Calculated properties

At the r2SCAN level, trigonal lithium niobate (+2.25% [0001]/[11-20] shear strain) shows a ΔE vs. the undeformed cell of 0.987 meV/atom and a stress in shear of 1.383 GPa.
According to SevenNet-l3i5 (machine-learned potential), magnesium tin selenide (Mg4SnSe5) (space group R-3m) (+2.25% [0001]/[11-20] shear strain) has a ΔE vs. the undeformed cell of 1.118 meV/atom and a stress in shear of 0.714 GPa.
According to SevenNet-0 (machine-learned potential), Ta2VFe3 (space group R-3m) (+1.5% biaxial strain in the (0001) plane) has a ΔE vs. the undeformed cell of 4.595 meV/atom and a half-trace of the in-plane stress tensor (compression negative) of 3.702 GPa.
At the r2SCAN level, zirconium titanium sulfide (ZrTi5S8) (space group Cmmm) (uniaxially strained by +3% along [001], zero transverse strain) (remark: doubtful) shows a ΔE vs. the undeformed cell of 8.901 meV/atom.